Calculations on the removal of one surface atom as H2O(g) on restructured bare (001) surface of monoclinic ZrO2 following uptake of 11.2 HBr per nm² (lateral cell area of 1.07 nm²) with rev-vdW-DF2//r2SCAN+rVV10 (remark: not checked against measurements; a rebuilt layer, which a real surface needn't reach; an upper bound) yield a ΔE_removal at the most favorable site found, with any ligands drawn from the surface of 1.37 eV.
Calculations on the removal of one surface atom as InCl(g) on Cl-covered InP(110) at a coverage of 2.7 Cl atoms/nm², starting from the clean surface (lateral cell area of 1.47 nm²) with r2SCAN+rVV10 (remark: not checked against measurements; a rebuilt layer, which a real surface needn't reach; an upper bound) yield a ΔE_removal at the most favorable site found, with any ligands drawn from the surface of 2.67 eV.
Calculations on the removal of one surface atom as SiH3(g) on H-passivated 4H-SiC(000-1), one H on each outermost C, after 8.1 H per nm² have been taken up (lateral cell area of 0.98 nm²) with HSE06//r2SCAN+rVV10 (remark: not checked against measurements; a rebuilt layer, which a real surface needn't reach; an upper bound; on the hexagonally stacked one of this polytype's two terraces) yield a ΔE_removal at the most favorable site found, with any ligands drawn from the surface of 3.35 eV.
With rev-vdW-DF2//r2SCAN+rVV10, we obtain for the removal of one surface atom as H2O(g) on bare TiO2-terminated tetragonal SrTiO3(001) after adsorption of 5.0 HF per nm² (lateral cell area of 1.21 nm²) (remark: not checked against measurements; a rebuilt layer, which a real surface needn't reach; an upper bound) a ΔE_removal at the most favorable site found, with any ligands drawn from the surface of 1.23 eV.